DFT results

[r2SCAN meta-GGA] Sc-Zr-Pd compound ScZrPd14 [P4/mmm, No. 123]: volume = 15.4 Å³ per atom
[r2SCAN meta-GGA] lanthanum copper aluminum oxide La3CuAl2O9 [P-3m1, No. 164]: volume = 11.1 Å³ per atom
[r2SCAN meta-GGA] Mg-In-Al compound Mg2InAl [Pmmm, No. 47]: volume = 20.7 Å³ per atom
[r2SCAN+U] LaCuMgFeO6 [Pc, No. 7]: volume = 11.1 Å³ per atom
[r2SCAN meta-GGA] Hf-Co-Zn compound Hf6CoZn5 [Immm, No. 71]: volume = 17.4 Å³ per atom
[r2SCAN+U] thallium lead vanadium fluoride Tl2PbV3F12 [C2/m, No. 12]: volume = 15.8 Å³ per atom
[r2SCAN+U] Na2Cr(CO3)(SO4) [P21/m, No. 11]: volume = 13.2 Å³ per atom
[r2SCAN+U] lithium nickel fluoride LiNiF4 [P21/c, No. 14]: volume = 10.1 Å³ per atom